{"compound": "HfO2:Gd (Pca2₁, 6.25% cation-site substitution, 1.56% of O sites vacant for charge balance)", "system": "in-plane lattice fixed to the polar phase's (001) plane at -1% biaxial strain, most stable orientation of this phase, one Hf30Gd2O63 special quasirandom structure", "method": "r2SCAN+rVV10", "effective coordination number of gadolinium": 6.4, "d_mean(Gd), bond length [Å]": 2.282, "effective coordination number of hafnium": 6.7, "d_mean(Hf), bond length [Å]": 2.122, "effective coordination number of oxygen": 3.4, "d_mean(O), bond length [Å]": 2.126}